1. Pm-3m SrTiO3(100) on F-43m GaAs(100), fit 2: r²SCAN+rVV10 with HSE06 band edges valence band offset of SrTiO3 with respect to GaAs -2.67 eV, conduction band offset of SrTiO3 with respect to GaAs -0.643 eV; vs experimental value: the interface of GaAs with SrTiO3: valence band offset = 2.5 eV (GaAs's edge is the higher, MBE film, XPS), conduction band offset = 0.6 eV (in size, film, MBE oxide, XPS)
2. F-43m CuI(110) on Fm-3m BaTe(100): r²SCAN+rVV10 with HSE06 band edges valence band offset of CuI with respect to BaTe 0.0584 eV, conduction band offset of CuI with respect to BaTe 0.570 eV